Computed values

We ran DD-PBE0 on HSE06 geometries on the Mg-Mn pair (Mg_Ga–Mn_Ga) in GaN (charge +1, spin 1, about Cs symmetry, nucleus: Mn with 4 N at 1.76 to 1.82 Å, part of the defect and with the most spin) (remark: transition-metal guests' couplings missed their lab check; the orbital term is left out, and may be large) and found that its ⁵⁵Mn isotropic hyperfine coupling constant is -77.9 MHz and its ⁵⁵Mn anisotropic hyperfine coupling b (A∥ = a + 2b) is 11.6 MHz.